Simulation summary

Compound  Symmetry  Theory  Energy of formation [eV per atom]
Pb4ZnSe5  I-4m2, No. 119  PET-OMAD-S (machine-learned potential)  -0.32